Relaxed structures from a DFT study of Mg on C's site next to Si on C's site in C (Fd-3m)

They can include metastable forms, forms that only their symmetry keeps from distorting, and reference structures, such as a clean host or a free molecule. Many lattices were held, and may come from another functional. Learned potentials proposed many of the starting structures, and made any amorphous part.

A supercell with the defect (214 C, 1 Mg and 1 Si atoms, charge +1, net moment 1 μB), relaxed in HSE06:
216
Lattice="0 0 10.6793 0 -10.6793 0 10.6793 0 0" pbc="T T T"
C 4.034 -6.717 0.186
C 0.439 -10.243 0.443
C 4.005 -10.24 0.432
C 7.572 -10.241 0.438
C 2.217 -8.463 0.43
C 5.813 -8.484 0.404
C 9.326 -8.471 0.439
C 0.396 -6.721 0.429
C 7.569 -6.673 0.432
C 5.787 -4.884 0.433
C 9.344 -4.897 0.446
C 4.053 -3.061 0.429
C 7.572 -3.108 0.443
C 2.227 -1.334 0.446
C 5.802 -1.317 0.439
C 9.348 -1.339 0.448
C 0.458 -3.127 0.47
Si 2.469 -5.117 0.662
C 4.947 -7.619 1.243
C 3.1 -9.358 1.319
C 6.685 -9.354 1.323
C 10.211 -9.364 1.331
C 1.261 -7.605 1.326
C 8.448 -7.566 1.329
C 6.686 -5.769 1.319
C 10.22 -5.786 1.337
C 8.457 -3.998 1.334
C 4.936 -3.921 1.33
C 3.116 -2.206 1.337
C 6.696 -2.2 1.332
C 10.234 -2.224 1.342
C 1.328 -0.447 1.335
C 4.898 -0.438 1.329
C 8.457 -0.446 1.332
C 1.303 -3.964 1.454
Mg 3.74 -6.412 1.96
C 2.213 -10.24 2.224
C 5.785 -10.231 2.218
C 9.331 -10.241 2.227
C 0.397 -8.494 2.232
C 3.988 -8.495 2.208
C 7.56 -8.454 2.217
C 5.821 -6.657 2.207
C 9.331 -6.676 2.226
C 7.568 -4.882 2.223
C 5.819 -3.069 2.227
C 9.337 -3.108 2.232
C 0.437 -1.328 2.233
C 4.006 -1.321 2.227
C 7.572 -1.322 2.225
C 1.96 -6.759 2.313
C 0.395 -4.879 2.272
C 4.039 -4.638 2.277
C 2.206 -3.06 2.275
C 1.309 -9.363 3.119
C 4.891 -9.345 3.111
C 8.445 -9.344 3.112
C 6.674 -7.56 3.11
C 10.209 -7.571 3.121
C 8.447 -5.779 3.116
C 6.69 -3.979 3.116
C 10.203 -3.995 3.141
C 1.325 -2.19 3.143
C 4.901 -2.199 3.122
C 8.454 -2.214 3.118
C 3.109 -0.438 3.117
C 6.675 -0.436 3.112
C 10.223 -0.444 3.118
C 3.024 -7.623 3.175
C 1.258 -5.777 3.158
C 4.947 -5.693 3.17
C 3.114 -3.914 3.165
C 0.429 -10.243 4.013
C 3.998 -10.231 4.006
C 7.559 -10.229 4.003
C 2.182 -8.491 4.043
C 9.327 -8.458 4.008
C 5.775 -8.445 3.995
C 0.395 -6.681 4.046
C 3.988 -6.658 4.047
C 7.56 -6.667 4.004
C 2.216 -4.881 4.016
C 5.814 -4.854 4.036
C 9.325 -4.888 4.022
C 0.435 -3.104 4.019
C 4.005 -3.063 4.046
C 7.571 -3.1 4.011
C 2.218 -1.315 4.023
C 5.787 -1.319 4.007
C 9.34 -1.332 4.01
C 3.105 -9.357 4.907
C 6.67 -9.339 4.888
C 10.222 -9.346 4.896
C 1.308 -7.569 4.914
C 4.891 -7.561 4.895
C 8.445 -7.562 4.894
C 3.1 -5.769 4.909
C 6.685 -5.773 4.904
C 10.209 -5.781 4.915
C 1.327 -3.996 4.905
C 4.897 -3.977 4.912
C 8.451 -3.997 4.904
C 3.114 -2.197 4.918
C 6.677 -2.213 4.895
C 10.23 -2.22 4.905
C 1.327 -0.442 4.906
C 4.894 -0.435 4.895
C 8.451 -0.441 4.895
C 2.217 -10.243 5.793
C 5.783 -10.229 5.779
C 9.339 -10.237 5.787
C 0.428 -8.463 5.794
C 3.998 -8.456 5.782
C 7.559 -8.453 5.779
C 2.212 -6.674 5.791
C 5.786 -6.668 5.781
C 9.33 -6.676 5.792
C 0.437 -4.893 5.794
C 4.005 -4.882 5.79
C 7.572 -4.888 5.791
C 2.223 -3.106 5.794
C 5.792 -3.1 5.792
C 9.345 -3.112 5.794
C 0.441 -1.337 5.794
C 4.005 -1.32 5.793
C 7.566 -1.33 5.787
C 1.327 -9.356 6.671
C 4.895 -9.345 6.665
C 8.451 -9.345 6.67
C 3.11 -7.568 6.667
C 6.676 -7.563 6.665
C 10.222 -7.569 6.673
C 1.327 -5.785 6.676
C 4.898 -5.779 6.666
C 8.457 -5.783 6.675
C 3.115 -3.997 6.676
C 6.686 -3.996 6.67
C 10.236 -4.004 6.684
C 1.334 -2.227 6.684
C 4.9 -2.212 6.672
C 8.458 -2.222 6.678
C 3.115 -0.447 6.676
C 6.677 -0.441 6.67
C 10.232 -0.449 6.678
C 4.005 -10.243 7.55
C 2.218 -8.474 7.544
C 5.788 -8.458 7.548
C 4.007 -6.677 7.549
C 5.803 -4.889 7.545
C 0.441 -10.244 7.566
C 7.566 -10.237 7.56
C 9.34 -8.46 7.562
C 0.436 -6.684 7.556
C 7.572 -6.675 7.551
C 2.227 -4.896 7.562
C 9.348 -4.897 7.568
C 0.452 -3.122 7.578
C 4.013 -3.106 7.556
C 7.574 -3.112 7.566
C 2.227 -1.338 7.567
C 5.79 -1.332 7.561
C 9.348 -1.34 7.569
C 3.115 -9.368 8.426
C 10.23 -9.356 8.45
C 6.678 -9.346 8.442
C 1.324 -7.594 8.418
C 4.902 -7.572 8.427
C 8.455 -7.568 8.443
C 3.117 -5.787 8.432
C 6.697 -5.783 8.427
C 4.924 -3.992 8.417
C 3.124 -2.221 8.449
C 6.687 -2.22 8.449
C 4.9 -0.444 8.442
C 10.234 -5.792 8.452
C 1.349 -4.018 8.468
C 8.465 -4.005 8.457
C 10.242 -2.233 8.462
C 1.335 -0.455 8.457
C 8.459 -0.449 8.452
C 2.224 -10.243 9.336
C 5.792 -10.242 9.33
C 9.346 -10.244 9.342
C 0.435 -8.468 9.334
C 4.005 -8.495 9.292
C 7.571 -8.461 9.33
C 2.206 -6.725 9.287
C 5.82 -6.676 9.296
C 9.338 -6.682 9.337
C 4.054 -4.878 9.288
C 7.572 -4.893 9.337
C 5.798 -3.105 9.334
C 4.013 -1.327 9.336
C 7.574 -1.337 9.342
C 0.458 -4.92 9.355
C 2.249 -3.125 9.353
C 9.359 -3.123 9.352
C 0.452 -1.349 9.351
C 3.115 -7.614 10.14
C 4.939 -5.781 10.146
C 1.328 -9.354 10.225
C 4.897 -9.362 10.206
C 8.452 -9.355 10.226
C 6.691 -7.566 10.207
C 10.204 -7.591 10.224
C 1.301 -5.906 10.188
C 8.458 -5.785 10.227
C 3.243 -3.953 10.179
C 6.683 -3.997 10.226
C 10.253 -4.019 10.248
C 1.35 -2.241 10.247
C 4.923 -2.19 10.222
C 8.465 -2.228 10.234
C 10.237 -0.455 10.234
C 3.115 -0.447 10.227
C 6.686 -0.442 10.226
